Calculations on ZrSnCa₂O₆ (Fm-3m) with rigid-ion Morse (force field) yield a mean atomic volume of 13.5 Å³/atom.

With GGA-PBEsol, we obtain for YGaN2 (P4/mmm) a mean atomic volume of 12.4 Å³/atom.